First-principles data

formula, case, theory, remark, result
neutral S atom interacting with a neutral Tl atom in vacuum, "lowest state found, a positive value means Tl is the positive end of the dipole", scalar-relativistic r2SCAN, -, dipole moment (2.2 Å apart) 3.56 D
bare Ir(111), "surface Ir atom (bonded to 9 Ir, and to O of the adsorbate; level with the adsorbate-free surface's top heavy atom; one of 4 alike) beside reacted RuO4 (split into O3Ru (on Ir) and O (on Ir)), coverage 0.98 per nm²", r2SCAN+rVV10, other products may be lower, shortest bond length Ir-Ir 2.63 Å; longest bond length Ir-Ir 2.77 Å; bond length Ir-O (to the adsorbate) 2.02 Å
underdense amorphous InGaZnO₄ of density 5.53 g/cm³, "Ga atom (neighbours O at 1.80, 1.85 and 1.96 Å; H at 1.56 Å; nearest metal Zn at 2.81 Å; 1.56 Å from the defect) at interstitial H (charge -1; as H on metal; nearest metals Ga at 1.6 Å, In at 2.5 Å, In at 2.5 Å, Zn at 2.6 Å and Ga at 2.6 Å)", HSE06 on r2SCAN geometries, such values missed their lab check; a learned potential made the glass; usually not the lowest form at this charge, quadrupole coupling C_Q of ⁷¹Ga 25.5 MHz; field-gradient asymmetry η 0.48
"SiOCH model surface of methylated a-SiO₂ (2.8 Si-CH₃/nm², 1.4 OH/nm²)", "reaction O-[C5H13O2Si]* + MoO2Cl2 → O-MoO2Cl* + [C5H13O2Si]Cl at a full inhibitor layer of trimethoxy(propyl)silane (bound by Si(nPr)(OMe)3 + H* → SiC5H13O2* + CH4O; 0.7 per nm²), in-plane cell area 1.45 nm², pressure of the gas 10 Pa", transition-state theory on optB88-vdW//r2SCAN+rVV10, not checked against measurements; one patch of a glass that a learned potential made; the slab may have a lower form; with estimated vibrations, "log10 of the net rate per site in s⁻¹, ignoring competing reactions (250 °C) -9.0; log10 of the net rate per site in s⁻¹, ignoring competing reactions (400 °C) -7.0; log10 of the net rate per site in s⁻¹, ignoring competing reactions (550 °C) -5.7"
clean Mo(110) surface, "reaction C5H13O2Si* + H2O → C5H14O2Si + OH* at a full inhibitor layer of trimethoxy(propyl)silane (bound by Si(nPr)(OMe)3 → SiC5H13O2* + CH2O* + ½ H2; 2.0 per nm²), in-plane cell area 1.54 nm², pressure of the gas 10 Pa", transition-state theory on optB88-vdW//r2SCAN+rVV10, r2SCAN+rVV10 missed its lab check on layers' densities and losses; the saddle may be that of another motion, Arrhenius activation energy of the reaction from the adsorbed state (250 °C) 0.46 eV; log10 of the rate constant of the reaction from the adsorbed state in s⁻¹ (250 °C) 9.0; log10 of the reaction probability per collision (250 °C) -3.7
TiN(111) with θ(O) = 1 at the next N sites and θ(H) = 1/3 on top of the O, "pyridine adsorbed, in-plane cell area 0.93 nm²", r2SCAN+rVV10, -, "change in the cell's dipole moment on adsorption (positive if its positive end points outward) 0.32 e Å; change in work function on adsorption -0.63 eV; zero-point correction to the adsorption energy 0.02 eV; harmonic entropy of adsorption (250 °C, 1 bar) -158 J/(mol K)"
"indium gallium oxide (amorphous, 2 In per 1 Ga)", "In atom (neighbours O at 2.07, 2.11, 2.23, 2.26 and 2.30 Å; nearest metal Ga at 3.14 Å; 4.44 Å from the defect) at an O vacancy (charge +1; the missing O was bonded to 1 In and 2 Ga; nearest metals Ga at 2.0 Å, In at 2.1 Å, Ga at 2.6 Å, Ga at 2.9 Å and In at 3.6 Å)", r2SCAN, not checked against measurements; a learned potential made the glass; the structure isn't a minimum in HSE06; it may ionize in a larger cell; this method's Ga and In couplings were 30 to 70% too small in two measured radicals; the isotropic part lacks core polarization; this form is never the stable one in HSE06, isotropic ¹¹⁵In hyperfine coupling 490 MHz; principal ¹¹⁵In hyperfine value (smallest in size) 485 MHz; principal ¹¹⁵In hyperfine value (middle in size) 486 MHz; principal ¹¹⁵In hyperfine value (largest in size) 499 MHz
gaseous ClCO⁺, "singlet, cation of: chloroformyl radical", ωB97X-D3(BJ), -, C-O distance 1.118 Å; C-Cl distance 1.566 Å; Cl-C-O angle 180 degrees